{"formula": "AlN", "sg": "P63mc", "case": "cleavage through a sheet of interstitial Ni in the (10-10) plane, wurtzite structure, 1.62 Ni per nm² or 1 per 4 primitive cells of the plane, neutral cell, cut between atomic planes 1.79 Å apart, with Al and N outermost on both sides", "xc": "r2SCAN+rVV10 on r2SCAN geometries", "remark": "not checked against measurements; may be of another magnetic state", "change in the work of rigid separation from the pure host value, per nickel atom [eV]": -1.85, "rigid-block cohesive strength estimated at the separation of maximum traction in r2SCAN [GPa]": 39.2, "estimated change in peak cohesive stress (σ_max − σ_max,pure)/σ_max,pure at the r2SCAN peak-traction opening [%]": -13.5}